Calculated properties

1. ZnCrF4 (Cmmm, orthorhombic): r2SCAN+U density 4.44 g/cm³, energy above competing phases 69 meV/atom
2. SrGa2TiO6 (R3m), no spin: r2SCAN density 5.44 g/cm³, cohesive energy 5.64 eV/atom
3. AcCoNi4 (P-6m2): PBEsol density 10.15 g/cm³, energy above competing phases 54 meV/atom, states at Fermi level 1.07 per eV per atom
4. CuSc2Te2F4 (I4mm): r2SCAN+rVV10 density 4.34 g/cm³, energy above competing phases 76 meV/atom, cohesive energy 5.09 eV/atom, states at Fermi level 0.24 per eV per atom
5. cubic Laves phase SrPt2: r2SCAN density 13.27 g/cm³, energy above competing phases -74 meV/atom, cohesive energy 5.33 eV/atom, states at Fermi level 0.67 per eV per atom [lab value: density = 13.65 g/cm³ (Cu2Mg type (C15))]
6. Ba6Ni3O10 (Imm2): r2SCAN density 6.32 g/cm³, cohesive energy 5.11 eV/atom, states at Fermi level 0.243 per eV per atom
7. Mg4SnO5 (P4mm, tetragonal): r2SCAN+rVV10 density 4.53 g/cm³, energy above competing phases 99 meV/atom, cohesive energy 5.11 eV/atom, states at Fermi level 0.03 per eV per atom
8. Na2Ti5Se8 (C2/m, monoclinic): r2SCAN density 4.83 g/cm³, energy above competing phases 48 meV/atom, cohesive energy 4.39 eV/atom, states at Fermi level 0.33 per eV per atom
9. Al2S3 (Pbcn): r2SCAN density 2.96 g/cm³, cohesive energy 4.35 eV/atom [lab value: Al2S3 (P61): cohesive energy = 4.59 eV per atom (heats of formation); Al2S3 (hexagonal, P63mc): density = 2.37 g/cm³]
10. Sr3MnAsF5 (R-3m, rhombohedral): r2SCAN+U density 4.47 g/cm³, energy above competing phases 31 meV/atom
11. MgVSiO4 (Imma, orthorhombic): r2SCAN+U density 4.00 g/cm³, energy above competing phases 32 meV/atom
12. CaIn2TiO6 (R3, rhombohedral), spin-paired calculation: r2SCAN density 5.68 g/cm³, cohesive energy 5.48 eV/atom